Computed values

Task: estimate the RPBE//rev-vdW-DF2 result for the reaction TiCpCl3* → Ti(cyclo[CCHCHCHCH])Cl3* + H* on Si-terminated C54-TiSi2(111) precovered with 13.9 H per nm² (1.36 nm² cell) (remark: the surface itself rearranges; the layer rearranges into a higher form than its reference, and a lower one may exist; may include a further rebuilding of the surface; no saddle was found on the path; the reactant is unbound in this method, so this means little).
Answer: energy of the proposed path's top above the adsorbed reactant 1.78 eV

Task: estimate the DD-PBE0 on HSE06 geometries result for Fe at the Ga position next to a Be interstitial defect in wurtzite GaN (space group No. 186) (charge +2, spin 5/2, about Cs symmetry, nucleus: N with 3 Ga at 1.94 to 1.96 Å and 1 Fe at 1.96 Å, 1.96 Å from the atom with the most spin).
Answer: isotropic ¹⁴N hyperfine coupling a 5.16 MHz, axial ¹⁴N hyperfine coupling b (A∥ = a + 2b) 0.99 MHz, quadrupole coupling eQVzz/h of ¹⁴N -0.53 MHz and net spin on the atom (in its Voronoi cell) 0.189 electrons

Q: What does r2SCAN give for a-In-Si-Zn-O (In:Si:Zn = 3:1:2) containing an H_i defect (charge -1, with H bonded to Zn at 1.69 Å, In at 2.02 Å, and 2.68 Å from the nearest O) (remark: a learned potential made the glass; this method's wavenumbers just missed their lab check)?
A: The highest harmonic wavenumber of H is 1366 cm-1 and the Bader charge of H is -0.47 e.

Task: estimate the ωB97M-V/C-PCM//B3LYP-D4 result for the aqueous cleavage of the Si-Si bond of SiF3-SiH(SiH3)2 (a cluster model of silicon) by HF (3 further explicit waters, etchant at 1 mol/L, associative path) (remark: this method missed its lab check; no saddle was found, so a constrained structure stands in for it).
Answer: Gibbs energy of the third transition state relative to the separated reactants (Si-O forms and 2 H transfers, 25 °C) 95.1 kJ/mol

Q: What does HSE06 give for an H interstitial near the interface of pseudomorphic In0.5Ga0.5P with GaAs(001) (0.4 Å into the GaAs from interface 1, bonded to 1 P at charge +1, bonded to 1 Ga at charge -1) (remark: one site in one model; a metastable level; its depth differs with its charge; this method missed its lab check; includes rebonding)?
A: The vertical level above valence band of GaAs (charge 0 to -1) is 1.41 eV, the relaxation energy after the vertical transition (charge 0 to -1) is 0.90 eV and the mass-weighted displacement ΔQ between the charge states (0/-1) is 7.2 amu^½ Å.

Q: What does HSE06+rVV10 on r²SCAN+rVV10 geometries give for one Zr atom on a free-standing octahedral (1T) PtSe2 monolayer missing one Se atom from the upper face and a nearest Se atom from the lower face (where it lands, in a periodic sheet of 46 atoms)?
A: The highest filled level relative to the vacuum (on the atom's side) is -5.56 eV and the lowest empty level relative to the vacuum (on the atom's side) is -4.17 eV.

Task: estimate the LAK ΔSCF on r²SCAN geometries result for a Zn atom (neighbours O at 1.90, 1.97, 2.10 and 2.16 Å; nearest metal Zn at 2.74 Å; 2.33 Å from the defect) at an O vacancy (charge +2; the missing O was bonded to 2 In and 1 Zn; nearest metals Zn at 2.3 Å, In at 2.5 Å, In at 2.9 Å, Zn at 3.2 Å and In at 3.2 Å) in indium zinc oxide (amorphous, 5 In per 1 Zn) (remark: not checked against measurements; a learned potential made the glass; without the cell's charged background, about 0.2 eV higher per unit of positive charge).
Answer: core-level Zn 2p binding-energy shift (relative to its element's mean in the defect-free film) 0.90 eV

Q: What does r²SCAN+rVV10 give for InMe3 adsorbed on chlorinated α-Al2O3(0001), with 5.1 terminal Cl and 5.1 bridging OH per nm² (coverage 0.73 per nm², intact) (remark: at best metastable, as a reacted form is lower in r2SCAN+rVV10)?
A: The shortest bond from adsorbate In to surface Cl is 2.98 Å and the largest change in In-C bond length on adsorption is 0.052 Å.

Task: estimate the HSE06 ΔSCF on r²SCAN geometries result for Cr on Ti's site in rutile TiO2 (space group P42/mnm) (charge +2, atom: O with 1 Cr at 1.69 Å and 2 Ti at 2.16 to 2.22 Å, 1.7 Å from the defect) (remark: such values missed their lab check).
Answer: core-level O 1s binding-energy shift (relative to the perfect crystal) 0.95 eV

Q: What does ωB97M-V/C-PCM//B3LYP-D4 give for H3PO4-induced splitting of Si(OSiH3)(OH)2-OSiH3 (SiO2 model cluster) at its Si–O bond with H3O⁺ as co-reactant under aqueous conditions (3 further explicit waters, etchant at 1 mol/L, its parts already together, an alternative to the lowest path found, associative path) (remark: this method missed its lab check)?
A: The Gibbs energy barrier at 25 °C (largest rise from the reactants or any minimum reached first) is 85.6 kJ/mol.

Q: What does r²SCAN+rVV10 give for a surface Hf atom (bonded to 3 O and 3 F, and to O of the adsorbate; 2.6 Å below the adsorbate-free surface's top heavy atom) beside intact adsorbed HCOOH on a-HfO2 (6.7 F/nm²) (coverage 0.84 per nm²) (remark: one small patch, and a learned potential made the glass; the surface is metastable, as it has a lower form; at best metastable, as a reacted form is lower; a bond of the surface opens)?
A: The shortest bond length Hf-O is 1.98 Å, the longest bond length Hf-O is 2.06 Å, the shortest bond length Hf-F is 2.01 Å, the longest bond length Hf-F is 2.27 Å and the bond length Hf-O (to the adsorbate) is 2.64 Å.

Q: What does r²SCAN+rVV10 give for an isolated slab with 6 metal-atom layers built from bulk ferroelectric Pca21 ZrO2 in the (111) orientation (polar axis c, 1×2 cell, with 2 × (OH⁻ added on the positive face and H⁺ added on the negative face), doped with 1 Si for Zr per 92 Å² cell, dopants in the outermost cation layer at the polarization's negative face) (remark: not checked against measurements)?
A: The solution energy (taking up α-cristobalite and giving off monoclinic ZrO2) is 0.606 eV per Si.

Q: What does RPBE//rev-vdW-DF2 give for breaking of the H–I bond of surface-bound HI, giving H* and I*, on Ir(111) predosed to 5.8 I per nm² (1.03 nm² cell) (remark: not checked against measurements)?
A: The reaction energy (each species adsorbed separately) is -0.65 eV.

Task: estimate the PBE0-D3(BJ)/SMD//B3LYP-D4 result for ring opening of SiH2(SiH2)5 at the SiH2-SiH2 Si-Si bond by aqueous F⁻, a cluster model of amorphous silicon (3 further explicit waters, etchant at 1 mol/L, associative path) (remark: this method missed its lab check).
Answer: Gibbs energy of the reactant complex relative to the separated reactants (25 °C) 30.7 kJ/mol, Gibbs energy of the first transition state relative to the separated reactants (Si-F forms, 25 °C) 59.1 kJ/mol, Gibbs energy of the first intermediate relative to the separated reactants (adduct, 25 °C) 55.0 kJ/mol, Gibbs energy of the second intermediate relative to the separated reactants (with the bond broken and a new group on the center, 25 °C) 96.4 kJ/mol, Gibbs energy of the third intermediate relative to the separated reactants (with the bond broken and a new group on the center, 25 °C) 93.3 kJ/mol and Gibbs energy of the fourth transition state relative to the separated reactants (H transfer, 25 °C) 101.1 kJ/mol

Q: What does optB88-vdW//rev-vdW-DF2 give for the reaction Ni(CH2CHCH2)2(g) → Ni(s) + 2 C2H2(g) + 2 CH3(g) (remark: this method missed its lab check, putting depositions too far uphill)?
A: The electronic reaction energy is 6.42 eV, the reaction free energy with each gas at 1 bar (200 °C) is 3.71 eV, the reaction free energy with each gas at 1 bar (300 °C) is 3.22 eV and the reaction free energy with each gas at 1 bar (400 °C) is 2.73 eV.

Task: estimate the r2SCAN result for cubic intermetallic CoAl (space group No. 221) (in biaxial tension in (100), equal strains in the plane, free along its normal) (remark: run without spin, though a magnetic state lies lower at the highest stress).
Answer: mean in-plane true stress (at 0.8% biaxial strain) 3.05 GPa, mean in-plane true stress (at 2% biaxial strain) 7.38 GPa and mean in-plane true stress (at 4% biaxial strain) 13.8 GPa

Q: What does r²SCAN+rVV10 give for Co at the Al position in cubic Al4Sb3As (space group No. 215) (an ordered alloy)?
A: The Bader charge of the Co atom (defect charge 0) is 0.32 e and the Bader charge of the Co atom (defect charge -1) is 0.39 e.

Q: What does G0W0 from r²SCAN + r²SCAN relaxation energies give for a Pt interstitial defect in orthorhombic magnesium zinc oxide (MgZnO2) (space group No. 26) (an ordered alloy) (remark: a lower state may be missing; spin-orbit coupling matters here, and is left out; less sure for a partly filled d or f shell; the host's gap may be too narrow; not converged with the cell's size; not checked against measurements)?
A: The transition level above valence band (+2/+1) is 1.90 eV and the transition level above valence band (+1/0) is 2.37 eV.

Task: estimate the r²SCAN with half a core hole result for an O atom (neighbours Ga at 1.80 Å (which has 4 O), Zn at 1.93 Å (4 O), In at 2.25 Å (6 O)) in amorphous InGaZnO4 cooled from the melt at 270 K/ps (defect-free, quenched sample 4, 1 eV broadening, energy scale calibrated to ZnO's measured peak) (remark: such values missed their lab check; a learned potential made the glass).
Answer: onset of the O K-edge absorption (where the cross-section reaches 0.25 Mb) 531.24 eV, centroid of the O K-edge absorption (over 528 to 548 eV) 538.83 eV, peak energy of the O K-edge absorption (1st of 5 peaks) 533.6 eV, peak energy of the O K-edge absorption (2nd of 5 peaks) 537.3 eV, peak energy of the O K-edge absorption (3rd of 5 peaks) 538.7 eV and peak energy of the O K-edge absorption (4th of 5 peaks) 540.2 eV

Task: estimate the r2SCAN result for an O atom (bonded to 3 Ga; 3.28 Å from the defect) at an O vacancy (charge +2; the missing O was bonded to 3 In and 1 Ga; nearest metals In at 2.4 Å, In at 2.5 Å, In at 2.5 Å, Ga at 2.5 Å and Ga at 3.2 Å) in amorphous In-Ga-Zn-O (In:Ga:Zn = 1:4:1) (remark: such values missed their lab check; a learned potential made the glass; includes a lasting rearrangement of the glass).
Answer: quadrupole coupling C_Q of ¹⁷O 3.24 MHz and field-gradient asymmetry η 0.72

Task: estimate the PBEsol result for the band of the O-H stretch of OH bonded to Si (one mode per cell) at the reacting site before the step Zn-O-H* + HfCl4 → Zn-O-HfCl3* + HCl (earlier: ZnMe2 binds at O-H and loses Me as CH4, then H2O replaces the grafted group's Me with OH, releasing CH4) on SiO2(101) (α-cristobalite, 4.9 single silanols/nm²) (1.6 nm² cell) (remark: such values missed their lab check in r2SCAN+rVV10).
Answer: harmonic wavenumber 3624 cm-1

Task: estimate the rev-vdW-DF2 result for SiH3CH3 adsorbed on the Si-terminated NiSi2(111) surface precovered with 15.6 Si atoms/nm² (1.15 nm² cell).
Answer: net Bader charge on the adsorbate -0.03 e, work function change on adsorption -0.11 eV and highest harmonic wavenumber of the adsorbate 3024 cm-1

Q: What does r²SCAN+rVV10 give for Zn_5/O-TiN(111) (full O layer on the next N sites) (unreacted with the surface) (remark: this method missed its lab check; a larger cell may hold a lower, longer shape; an idealized termination)?
A: The energy of the heaped or upright form less the flat-lying form is 0.02 eV.

Q: What does RPBE on rescaled rev-vdW-DF2 geometries give for interstitial phosphorus just below the rhodium (111) surface (1.8 P atoms/nm², most stable site 2.15 to 4.3 Å deep) (remark: the same calculation in rev-vdW-DF2 missed its lab check on pure metals)?
A: The absorption energy (P taken from gaseous PH3 minus 3/2 H2, negative if exothermic) is 0.78 eV and the energy relative to P on the surface is 2.60 eV.